MgZn$_2$O$_3$(11-20) slab [P3m1], d$_{slab}$ = 9.8 Å; PBE+D3(BJ); ionization energy 5.63 eV
WMo$_2$(100) slab [Fmmm], d$_{slab}$ = 7.8 Å; MACE-MPA-0 (machine-learned potential); surface formation energy 3.48 J/m2
HfZr3Si3Ge [Pm]; r2SCAN meta-GGA; volume per atom 17.8 Å³/atom
willemite-II Si3N4 [I-43d], neutral Si vacancy, 28-atom cell; DFT (PBE); total magnetic moment per cell 4 Bohr magnetons; largest local magnetic moment (spin contribution) 0.427 Bohr magnetons